| Compound | Space group | Case | Theory | Remark | Surface energy [J/m2] |
|---|---|---|---|---|---|
| Sc₅Se₂ | C2/c, #15 | (100) surface plane | DFT (r2SCAN) | - | 1.07 |
| La₂Pt₂O₇ | Fd-3m, #227 | (331) surface plane | DFT (r2SCAN) | may be polar | 1.33 |
| Sc5Si4 | Pnma | (101) surface | DFT (PBEsol) | - | 1.53 |
| Zr2CoCuSn2 | I-42d | (213) surface, no spin | DFT (r2SCAN) | may be polar | 1.95 |
| Bi8CoIn3Nb4O28 | P2 | (10-1) surface, no spin | DFT (r2SCAN) | - | 0.91 |
| Rb₃NbTe₂Se₂ | Pnma, #62 | (210) surface plane | r2SCAN+rVV10 | - | 0.28 |
| Mn2Ni | Pnma | (013) surface | DFT (r2SCAN) | - | 1.80 |
| Zr3O3N2 | Cmcm | (010) surface | DFT (r2SCAN) | - | 1.19 |
| La₃Ni | Pnma, #62 | (001) surface plane, no spin | r2SCAN+rVV10 | - | 1.02 |
| La16Pd15ZnSb32 | I-42m | (001) surface | r2SCAN+rVV10 | - | 0.89 |
| monazite-type lanthanum orthovanadate | - | (001) surface plane | DFT (r2SCAN) | - | 0.57 |
| NiSeO₄ (nickel(II) selenate) | Cmcm, #63 | (112) surface plane | r2SCAN+U | - | 0.61 |